Simulation summary

formula & symmetry & theory & density of states within about 0.2 eV of the Fermi level [states/eV per atom] & mean Fermi velocity [10⁵ m/s] \\
\hline
Pt2Ta & No. 71 & MVS & 0.507 & 6.295 \\